DFT results

Formula, Space group, System, Functional, Result
tetragonal Rh3Ga, I4/mmm, -, r2SCAN meta-GGA, "near-Fermi-level density of states (DOS, window half-width ≈ 0.2 eV) 0.732 states/eV per atom; Fermi-surface average of vF 2.371 10⁵ m/s"
tetragonal SrCaAg, I4mm, -, DFT (PBEsol), "near-Fermi-level density of states (DOS, window half-width ≈ 0.2 eV) 0.863 states/eV per atom; Fermi-surface average of vF 4.143 10⁵ m/s; shear modulus (VRH average) 13.19 GPa; E_VRH 33.65 GPa; elastic stiffness constant C11 45.54 GPa; elastic stiffness constant C12 16.07 GPa"
hexagonal ScPdGa (11-20) surface, P-6m2, 13.1 Å slab, r2SCAN meta-GGA, "near-Fermi-level density of states (DOS, window half-width ≈ 0.2 eV) 0.605 states/eV per atom"
tetragonal TiNi2Al5 (1 0 0) surface, I4/mmm, 5.9 Å slab, HSE12s, "near-Fermi-level density of states (DOS, window half-width ≈ 0.2 eV) 0.317 states/eV per atom"
La2HfZrPt2, Ibam, "(001) surface, 7.0 Å film", DFT (PBEsol), "near-Fermi-level density of states (DOS, window half-width ≈ 0.2 eV) 1.293 states/eV per atom"
Ag4Al3, I4/mmm, "(001) surface, 13.9 Å film", BLYP, "near-Fermi-level density of states (DOS, window half-width ≈ 0.2 eV) 0.477 states/eV per atom"
cubic Rh2CuAl (1 1 0) surface, Fm-3m, 6.3 Å slab, DFT (PBEsol), "near-Fermi-level density of states (DOS, window half-width ≈ 0.2 eV) 0.955 states/eV per atom"
trigonal ordered Ba0.5Sr0.5PdP, P-3m1, -, HSE06 hybrid DFT, "near-Fermi-level density of states (DOS, window half-width ≈ 0.2 eV) 0.279 states/eV per atom"
alpha-TiAu (1 0 0) surface, -, 8.3 Å slab, r2SCAN meta-GGA, "near-Fermi-level density of states (DOS, window half-width ≈ 0.2 eV) 0.983 states/eV per atom"
rhombohedral SrZn2In, R3m, -, r2SCAN meta-GGA, "near-Fermi-level density of states (DOS, window half-width ≈ 0.2 eV) 0.407 states/eV per atom; Fermi-surface average of vF 6.798 10⁵ m/s"
Cu7Zn2, -, "thin film exposing the (10-10) face, approximately 12 Å thick, with Ag on the outermost Cu sites", OFR2, "near-Fermi-level density of states (DOS, window half-width ≈ 0.2 eV) 0.355 states/eV per atom"
trigonal Hf3VAl2C2 (11-20) surface, P3m1, 6.3 Å slab, SG4, "near-Fermi-level density of states (DOS, window half-width ≈ 0.2 eV) 0.662 states/eV per atom"